Computed values

We ran r²SCAN on In2O3 in P63/mmc and found that its energy spacing of the two uppermost valence bands is 0.00 eV.

When C₁₂H₈N₄S₄Zn in #15 is calculated with r2SCAN+rVV10, the energy spacing of the two uppermost valence bands is 0.00 eV.

We ran r²SCAN on KC₃O₄N₅ in #14 and found that its energy spacing of the two uppermost valence bands is 0.00 eV.

We ran r2SCAN+rVV10 on TlRbSe in #11 and found that its energy spacing of the two uppermost valence bands is 0.88 eV.